First-principles data

crystal  space group  system  theory  remark  work function [eV]
ZrTa2C  Cmmm  (100) surface, 9.6 Å film  MGGAC  -  4.7
monoclinic Y5SiSe5(100)  C2/m, #12  6.1 Å slab  r²SCAN  -  3.5
orthorhombic iridium monoboride(010)  Pnma, #62  7.6 Å slab  SCAN+rVV10  -  5.2
SnBiSbTe4  -  Pb substituting for Bi in a sheet, 1 in 4  HSE06  -  5.2
rhombohedral ordered Mg0.4Cd0.6S(11-20)  R-3m, #166  5.6 Å slab  PBEsol  doubtful  4.7
rhombohedral Zr2AlC(11-20)  R-3m, #166  4.9 Å slab  LDA  -  3.7
tetragonal Ca3CuN2O(110)  P4/mmm, #123  4.9 Å slab  HSE06  -  3.5
CaMnFeSi2  I-4m2  (100) surface, 3.8 Å film  BLYP  -  2.8
orthorhombic TiTaMo2(001)  Cmcm, #63  4.5 Å slab  WC  -  4.3
tetragonal WAl(110)  P4/nmm, #129  11.5 Å slab  r²SCAN  -  4.7
tetragonal HfPd5In4(110)  P4/mmm, #123  4.7 Å slab  HSE06  -  4.3
Zr4GaSi  -  (101)-cut slab, thickness t ≈ 8 Å (ordered-cell indices)  optPBE-vdW  -  3.7
Ti8C2N  C2/m  (001) surface, 9.0 Å film  AM05  -  3.7
rhombohedral SrNiCuSi(11-20)  R3m, #160  10.1 Å slab  HSE06  -  3.2
cubic cobalt diselenide(001)  Fd-3m, #227  7.2 Å slab  PBEsol  -  5.0
orthorhombic Y3AsS2(100)  Immm, #71  7.9 Å slab  HSE06  -  2.8